{"formula": "Ni-Au-Cu-In compound NiAuCu2In2", "sg": "P3m1, #156", "case": "(11-20) face, 6.6 Å thin film", "xc": "DFT-r2SCAN", "theoretical band gap [eV]": 0.0}
{"formula": "indium lithium oxide (InLiO)", "case": "slab cut parallel to the (110) plane, around 9 Å in thickness, indices relative to the ordered structure's axes", "xc": "WC", "theoretical band gap [eV]": 0.0}